r2SCANh gives BaBi2O6 in P63/mcm a volume per atom of 17.3 Å³ per atom.
HSE gives monoclinic LiSr₂ReN₄ in P2₁/m, #11 a calculated band gap of 2.86 eV.